{"formula": "amorphous InGaZnO4", "case": "In atom (bonded to 6 O; to 5 O without the defect; 3.55 Å from the defect) at an O vacancy (charge +2; the missing O was bonded to 2 In and 1 Zn; nearest metals In at 2.2 Å, Ga at 2.4 Å, Zn at 2.7 Å, Ga at 3.0 Å and In at 3.0 Å)", "xc": "r²SCAN", "remark": "such values missed their lab check, which had only other elements; a learned potential made the glass", "quadrupole coupling C_Q of ¹¹⁵In [MHz]": -156, "field-gradient asymmetry η": 0.67}